According to HSE06, Cd₂Hg₂ZnSe₅ (I-4m2) (uniaxial [001] strain of +2%) has a mean lateral strain ε_lat of -0.816 %.

According to PBEsol, Mg₇Zn (P-6m2) (uniaxial [1-100] strain of +0.5%) has a mean lateral strain ε_lat of -0.107 %.

According to PBEsol, Rh₅PtNi₄ (P3m1) (uniaxial [0001] strain of -1.2%) has a mean lateral strain ε_lat of 0.346 %.

At the HSE06+D3 level, W₃S₂Se₄ (P3m1) (uniaxial [11-20] strain of +0.5%) shows a mean lateral strain ε_lat of -0.068 %.

According to HSE06, BaZnO2 (P3121) (+1% uniaxial strain along [0001]) has a mean lateral strain ε_lat of -0.332 %.

At the r²SCAN level, Sc4Ni6SiGe (P-3m1) (-0.8% uniaxial strain along [11-20]) shows a mean lateral strain ε_lat of 0.181 %.

At the r²SCAN level, BaSr2Ti3O9 (P-3m1) (+2.4% uniaxial strain along [11-20]) shows a mean lateral strain ε_lat of -0.522 %.

At the r²SCAN level, famatinite (Cu₃SbS₄) (uniaxial [110] strain of -0.8%) shows a mean lateral strain ε_lat of 0.257 %.

According to r²SCAN, TiCo₆Ge₆ (P6/mmm) (uniaxial [0001] strain of -2.25%) has a mean lateral strain ε_lat of 0.731 %.

According to PBEsol, Co₆SiSb (P4/mmm) (uniaxial [001] strain of -0.75%) has a mean lateral strain ε_lat of 0.283 %.

At the HSE06+D3 level, tetradymite-type Bi₂Te₂Se (uniaxial [1-100] strain of +1.5%) shows a mean lateral strain ε_lat of -0.541 %.

According to r²SCAN, Sn3SeTe2 (I4/mmm) (+0.5% uniaxial strain along [001]) has a mean lateral strain ε_lat of -0.030 %.

At the r2SCAN+D3(BJ) level, Ga₇AlTe₂Se₆ (P3m1) (uniaxial [1-100] strain of -2%) shows a mean lateral strain ε_lat of 0.465 %.

According to r²SCAN, C11b Ti₂Pd (uniaxial [001] strain of +0.5%) has a mean lateral strain ε_lat of -0.192 %.

According to r²SCAN, BaMgAgGa (R3m) (+3.6% uniaxial strain along [0001]) has a mean lateral strain ε_lat of -0.469 %.

According to r²SCAN, LaGa₆Al (P4/mmm) (uniaxial [110] strain of +2%) has a mean lateral strain ε_lat of -0.980 %.